AlNTi2 in P6_3/mmc, indium at the nitrogen position | PBEsol on r²SCAN geometries (remark: not checked against measurements) | E_sol(In) vs. bulk In and N2: 10.61 eV
Ti2AlC in P63/mmc, P trapped at a vacancy of Al, P next to 6 Ti and 6 Al, including the vacancy's formation, P taken from PH3 with release of H2, removed Al referred to the pure element | RPBE on rescaled r²SCAN geometries (remark: not checked against measurements) | solution energy E_sol excluding zero-point energy: -0.49 eV | energy of dissolution (r2SCAN ZPVE included): -0.69 eV
B2Hf in P6/mmm, tantalum at the hafnium position, element-rich limits at μ_i = μ_i(pure element) or where a vacancy formation energy reaches zero, other compounds neglected | DFT (r2SCAN) (remark: not checked against measurements; may not be converged with the cell's size) | heat of solution of bulk tantalum at the Hf-rich limit: 1.02 eV | heat of solution of bulk tantalum at the B-rich limit: -2.19 eV
an extra Co atom in amorphous Na2Si2O5, charge +1, Fermi level at mid-gap, mean over cells' lowest sites | PBEsol on r²SCAN geometries (remark: not checked against measurements; a learned potential made the glass) | formation energy in the Co-rich limit (bulk Co reference): 2.24 eV | solution energy relative to a free Co atom: -3.58 eV